Calculated properties

At the DFT-r2SCAN level, Ti3Ir2PdZnIn2 (Amm2) shows an enthalpy of formation of -0.62 eV per atom.

At the DFT-r2SCAN level, the titanium gold arsenide TiAu₅As (P4/mmm, No. 123) shows a calculated bandgap of 0.00 eV.

At the DFT-r2SCAN level, the calcium ruthenium nickel oxide CaRuNi₃O₈ (R-3m, No. 166) shows an enthalpy of formation of -1.40 eV per atom.

At the DFT-r2SCAN level, intermetallic LaMnAl₆ (P4/mmm, No. 123) shows a volume per atom of 19.6 Å³ per atom.